[r²SCAN + T-matrix and Boltzmann transport] 3C-silicon carbide (F-43m, No. 216), Re on the Si site (Re_Si), net charge: +1, unpaired electrons: 2, free-carrier scattering omitted (remark: this method missed its lab check on dopants that give free carriers; the defect's scattering is probably a little low; leaves out scattering by the defect's spin or reorientation): defect concentration nd that lowers κL by 10% at 300 K = 1.4e+18 cm⁻³, defect concentration nd that lowers κL by 50% at 300 K = 3.9e+19 cm⁻³